## N_O in low-density a-InGaZnO4 (5.53 g/cm³), O site, original bond lengths Zn–O 1.82 Å, Ga–O 1.90 Å, In–O 2.21 and 2.49 Å
HSE results
remark: a learned potential made the glass; not checked against measurements, and a related check on crystals missed; one site in one model
reaction energy of filling the O vacancy (negative if favourable) (from ½N2, charge 0 when empty and -1 when filled, Fermi level at the conduction band minimum): -0.32 eV
reaction energy of filling the O vacancy (negative if favourable) (from ½N2, charge +2 when empty and -1 when filled, Fermi level at the conduction band minimum): -0.73 eV